Formula	Space group	System	Method	Remark	Defect formation enthalpy ΔH_f [eV]
AgCu4In	F-43m, no. 216	neutral In-site vacancy (V_In), 24-atom cell, from the pure elements	HSE06	doubtful: it includes the strain energy of another functional's geometry	1.7
Mg2Cd3Se2Te3	Imm2, no. 44	neutral Te-site vacancy (V_Te) (next to 2 Cd and 2 Mg), 30-atom cell, from the pure elements	LDA	doubtful: it includes the strain energy of another functional's geometry	3.0
CrHfCN	P3m1, no. 156	neutral C-site vacancy (V_C) (site 2 of 3), 48-atom cell, from the pure elements	PBEsol	-	0.8
KCdBiCl6	P312, no. 149	neutral Cl-site vacancy (V_Cl), 27-atom cell, from the pure elements	SevenNet-l3i5 (machine-learned potential)	-	1.9
SrLa2InN	P4/mmm	neutral La-on-Sr antisite, 30-atom cell, from the pure elements	SevenNet-0 (machine-learned potential)	-	-0.5
Hf4GePN2	P-6m2, no. 187	neutral P-site vacancy (V_P), 32-atom cell, from the pure elements	rMS-RPBEl	doubtful: it includes the strain energy of another functional's geometry	3.1
Sr2CaI6	-	neutral I-site vacancy (V_I) (next to 3 Sr) in a sheet, 45-atom cell, from the pure elements	PBEsol	-	3.6
CaLaAgSe3	P2_1/m, no. 11	neutral Se-site vacancy (V_Se) (next to 1 Ag), 24-atom cell, from the pure elements	r2SCAN+D4	doubtful: it includes the strain energy of another functional's geometry	3.6
Ni3Cu3S8	R-3m, no. 166	neutral Ni-site vacancy (V_Ni), 28-atom cell, from the pure elements	r²SCAN	-	3.3
SrBeAsH	P4/nmm, no. 129	neutral Be-site vacancy (V_Be), 32-atom cell, from the pure elements	PBEsol	doubtful	1.6
CdHg3Zn3Te7	R3m, no. 160	neutral antisite Hg on the Zn sublattice (Hg_Zn) (site 2 of 3), 42-atom cell, from the pure elements	r²SCAN	-	0.6
ScAlCl₆	R3	neutral antisite Cl on the Al sublattice, 32-atom supercell, referenced to the pure elements	r2SCAN+D3(BJ)	-	9.2
ScRu3Sn2	P-3m1, no. 164	neutral Sn-site vacancy (V_Sn) (site 2 of 3), 36-atom cell, from the pure elements	PET-MAD-S 1.6 (machine-learned potential)	-	3.4
IrNi14Ga	Amm2	neutral Ir-on-Ni antisite (site 6 of 7), 48-atom cell, from the pure elements	vdW-DF2	doubtful: it includes the strain energy of another functional's geometry	1.3
MgLaPt	P31m	neutral N interstitial, 27-atom cell, from the pure elements	rev-vdW-DF2	doubtful: it includes the strain energy of another functional's geometry	-1.0
Pd6ZnBi	P4/mmm, no. 123	neutral Zn-site vacancy (V_Zn), 32-atom cell, from the pure elements	r2SCAN+SOC	doubtful: it includes the strain energy of another functional's geometry	2.8
cesium metazirconate	Cmcm, no. 63	neutral H interstitial (H_i), 36-atom cell, from the pure elements	MACE-MPA-0 (machine-learned potential)	-	0.7
Nb6WC2N5	P1, no. 1	neutral Nb-site vacancy (V_Nb) (site 5 of 6), 28-atom cell, from the pure elements	r2SCAN+SOC	doubtful: it includes the strain energy of another functional's geometry	5.1
ScPtZn	Cmcm, no. 63	neutral B interstitial (B_i), 36-atom cell, from the pure elements	rev-vdW-DF2	doubtful: it includes the strain energy of another functional's geometry	1.6
Sc2AgGa	P4/mmm	neutral Ag-on-Sc antisite, 32-atom cell, from the pure elements	HSE06	doubtful: it includes the strain energy of another functional's geometry	1.0
Ba2InGa3	Fmmm	neutral Ga vacancy (site 2 of 2), 24-atom cell, from the pure elements	HSE06	doubtful: it includes the strain energy of another functional's geometry	1.6
TiPdNiSn	F-43m, no. 216	neutral Pd-site vacancy (V_Pd), 32-atom cell, from the pure elements	HSE06	doubtful: it includes the strain energy of another functional's geometry	1.4
Ta2NbVO10	Amm2	neutral V interstitial, 28-atom cell, from the pure elements	r²SCAN	-	-2.0
ScZn2Ga	P4/mmm, no. 123	neutral antisite Sc on the Zn sublattice (Sc_Zn), 32-atom cell, from the pure elements	HSE06	doubtful: it includes the strain energy of another functional's geometry	0.3